formula & case & theory & remark & ΔΔE_ads vs. clean surface (positive = weaker binding) [eV] \\
\hline
adsorbed CH3 on Ru(10-15) bearing 1.2 preadsorbed 2,4-dimethylpentadienyl (dmpd) groups per nm² & 1.69 nm² cell, dmpd: 2,4-dimethylpentadienyl & r2SCAN+rVV10//rev-vdW-DF2 & the same calculation in rev-vdW-DF2 missed its lab check on clean surfaces; the clean surface's cell may differ in width & 0.21 \\